First-principles data

r²SCAN+rVV10 gives a free-standing (111) film of 6 cation layers cut from polar orthorhombic (Pca21) ZrO2 (polar axis c, with 1 × (OH⁻ added on the positive face and H⁺ added on the negative face), doped with 2 N for O and 1 O vacancy per 46 Å² cell, dopants in the middle layers) (remark: not checked against measurements; the doped film is only metastable) a mean number of cations bound to N of 4, a mean bond length of N of 2.150 Å, a mean Bader charge of N of -1.70 e, a shortest distance from O vacancy to N of 4.16 Å, a shortest distance from N to N of 4.39 Å and a mean change in the bond vectors far from the dopants of 0.06 Å.